Computed values

Crystal, Symmetry, Theory, Volume [Å³/atom]
half-Heusler LuPtSb, "F-43m, #216", r2SCAN+rVV10, 23.2
Sc4Zr5, "P6/mmm, #191", DFT-r2SCAN, 23.5